Bi2O3 (space group No. 2) / r²SCAN / net spin moment: 0.0 μ_B/atom
Zn3BeAl8O16 (space group No. 115) / HSE / electron complexity factor (HSE06): 1 / m_e* (HSE06, lightest direction): 0.40 m_0 / effective mass m* of electrons along the axis of largest mass from the HSE06 hybrid functional: 0.42 m_0 / smallest HSE06-calculated vertical energy difference between the electron band and the next band near the CB edge: 2.5 eV / assured electron complexity factor (HSE06): 1 / assured m*_DOS,e (HSE06): 0.40 m_0
Ta3W3Re2C5N3 (space group No. 25) / r²SCAN / formation energy per atom: -0.5 eV/atom
Li2MgC3 (space group No. 118) / HSE / calculated lowest direct bandgap: 2.97 eV
Ac3SbTe3 (space group No. 198) / HSE / calculated VBM–CBM gap: 1.4 eV
orthorhombic Gd2TiO5, (210) slab, slab: large / the study of adsorption in HSE06 (starting from r²SCAN's structures) / ΔE_ads(OH) at the HSE06 level: 1.88 eV
Ni4Cu20Be22PbSn (space group No. 99) / r²SCAN (remark: with spin-orbit coupling) / energy above the convex hull of competing phases: 31 meV per atom
Cd4(OH)ICl2F4 (space group No. 166) / HSE06+D3 / cell volume per atom: 17 A^3/atom
Pb15PtS32 (space group No. 79), (112) slab / r²SCAN (remark: may be polar) / E_surf: 0.3 J m⁻²
NASICON NaTi2(PO4)3 / r²SCAN / net spin moment: 0.0 μ_B/atom
Ba15V32Sb2O83(SeO3)15 (space group No. 6) / r²SCAN / cell volume per atom: 14 A^3/atom
TiNbO3(PO4) (space group No. 7) / HSEsol / cell volume per atom: 11 A^3/atom
NiAlSi (space group No. 166) / r²SCAN / volumetric mass density: 4.57 g/cm^3 / atomisation energy per atom: 4.80 eV/atom / density of states at the Fermi level: 0.305 per eV per atom
OsIr2 (space group No. 71), (051) slab / r²SCAN+rVV10 / E_surf: 3.5 J m⁻²
LiCuBeSnS4 (space group No. 82), (112) slab / r²SCAN / E_surf: 0.7 J m⁻²
Ti2ZnO (space group No. 194), (10-11) slab / r²SCAN / E_surf: 1.5 J m⁻²